Computed values

PbAl2SiO6 [P-3m1] by PBE+D3(BJ) → density 5.570 g/cm³, mean distance to the nearest neighbour 1.867 Å, lattice constant a 3.000 Å, lattice constant c 14.73 Å, mean distance from the Si site to its 6 nearest neighbours 1.919 Å
CaZn3O4 [R3m] by r2SCAN → density 4.771 g/cm³, mean distance to the nearest neighbour 1.988 Å, lattice constant a 3.324 Å, lattice constant c 32.77 Å, mean distance from the Ca site to its 4 nearest neighbours 2.167 Å
ordered Mg0.5Zn0.5O [Cm], Cm order with 54% unlike pairs by PBE → density 4.116 g/cm³, mean distance to the nearest neighbour 1.990 Å, lattice constant a 10.46 Å, lattice constant b 6.584 Å, lattice constant c 7.731 Å, β of the conventional cell 132.5 °
AgCu5Al2 [Amm2] by PBE → density 7.456 g/cm³, mean distance to the nearest neighbour 2.610 Å, lattice constant a 4.315 Å, lattice constant b 5.401 Å, lattice constant c 9.165 Å, mean distance from the Al site to its 12 nearest neighbours 2.663 Å
Ba2CeWS6 [P4/mmm] by PBEsol → density 5.280 g/cm³, mean distance to the nearest neighbour 2.650 Å, lattice constant a 4.992 Å, lattice constant c 9.984 Å, mean distance from the W site to its 6 nearest neighbours 2.450 Å
CuSeO4 [Cmcm] by PBE → density 4.491 g/cm³, mean distance to the nearest neighbour 1.730 Å, lattice constant a 5.583 Å, lattice constant b 8.163 Å, lattice constant c 6.703 Å, mean distance from the Cu site to its 6 nearest neighbours 2.120 Å
HfV2GeO8 [P-4m2] by PBEsol → density 6.838 g/cm³, mean distance to the nearest neighbour 1.904 Å, lattice constant a 3.358 Å, lattice constant c 10.36 Å, mean distance from the V site to its 4 nearest neighbours 1.884 Å
KS3Cl [R3m] by PBEsol → density 2.029 g/cm³, mean distance to the nearest neighbour 2.444 Å, lattice constant a 7.165 Å, lattice constant c 9.429 Å, mean distance from the S site to its first shell of neighbours 2.111 Å
RuCoNi [I4mm] by PBEsol → density 10.67 g/cm³, mean distance to the nearest neighbour 2.479 Å, lattice constant a 2.550 Å, mean distance from the Ru site to its 12 nearest neighbours 2.534 Å
RuFe3C4 [R3] by LDA → density 7.658 g/cm³, mean distance to the nearest neighbour 1.874 Å, lattice constant a 5.839 Å, lattice constant c 6.978 Å, mean distance from the C site to its 13 nearest neighbours 2.423 Å
AgScOSe [Pmm2] by PBE+D3(BJ) → density 3.966 g/cm³, mean distance to the nearest neighbour 2.227 Å, lattice constant a 3.177 Å, lattice constant b 4.913 Å, lattice constant c 6.646 Å, mean distance from the Sc site to its 2 nearest neighbours 1.895 Å
Sc4Se3Te3 [P2/m] by PBE+D3(BJ) → density 5.145 g/cm³, mean distance to the nearest neighbour 2.709 Å, lattice constant a 6.791 Å, lattice constant b 3.930 Å, lattice constant c 9.851 Å, β of the conventional cell 101.1 °
LiInHf2O6 [R3] by PBEsol → density 7.923 g/cm³, mean distance to the nearest neighbour 2.042 Å, lattice constant a 5.376 Å, lattice constant c 14.44 Å, mean distance from the Hf site to its 6 nearest neighbours 2.083 Å
Cs2BaSnBr5Cl [Amm2] by PBEsol → density 3.721 g/cm³, mean distance to the nearest neighbour 3.067 Å, lattice constant a 5.968 Å, lattice constant b 12.06 Å, lattice constant c 11.87 Å, mean distance from the Ba site to its 6 nearest neighbours 3.099 Å
CsMn2P2 [I4/mmm], spins alternating (100) planes by PBEsol → density 4.843 g/cm³, mean distance to the nearest neighbour 2.533 Å
BiVO2Se2 [Cmmm] by PBE → density 6.560 g/cm³, mean distance to the nearest neighbour 2.214 Å, lattice constant a 7.197 Å, lattice constant b 10.78 Å, lattice constant c 2.935 Å, mean distance from the V site to its 4 nearest neighbours 1.918 Å